1. near-interfacial V_O in an amorphous La₂O₃/HfO₂ bilayer, both layers amorphous, 0.5 Å into the amorphous HfO2 from interface 1, total charge 0, reaction: the O vacancy + H2 → 2 H on its cations: r²SCAN + harmonic transition-state theory (remark: one path at one site in one model; may include a change elsewhere in the stack; a lower spin state wasn't relaxed; only H's modes are counted; no tunnelling; not checked against measurements) hydrogen/deuterium rate ratio of the back reaction at 125 °C 1.0, hydrogen/deuterium rate ratio of the back reaction at 400 °C 1.1
2. an N vacancy near the interface of SiO2 on the polar faces of Al0.25Ga0.75N, 0.7 Å into the Al0.25Ga0.75N from interface 2, the N face, (000-1), of Al0.25Ga0.75N against SiO2, total charge +2, reaction: H in the N vacancy → the vacancy + H on a nearby anion: r²SCAN + harmonic transition-state theory (remark: one path at one site in one model; may include a change elsewhere in the stack; the products have a lower arrangement; only H's modes are counted; no tunnelling; not checked against measurements) hydrogen/deuterium rate ratio of the back reaction at 125 °C 3.9, hydrogen/deuterium rate ratio of the back reaction at 400 °C 2.4
3. an S vacancy near the interface of amorphous HfO2 on monolayer MoS2, 1.5 Å into the monolayer MoS2 from interface 2, total charge +1, reaction: H in the S vacancy → the vacancy + H on a nearby anion: r²SCAN+rVV10 + harmonic transition-state theory (remark: one path at one site in one model; the products have a lower arrangement; only H's modes are counted; no tunnelling; not checked against measurements) hydrogen/deuterium rate ratio of the back reaction at 125 °C 2.9, hydrogen/deuterium rate ratio of the back reaction at 400 °C 2.0